Simulation summary

With PET-OMat-S (machine-learned potential), we obtain for CaNi2P2 (I4/mmm, tetragonal) an ω_max(Γ) of the simulation cell of 351.1 1/cm.